Computed values

Si: silicon with 1 C, 1 O and 1 H added, in charge state −1, structure 300c53 by PBEsol -> energy from the start -0.70 eV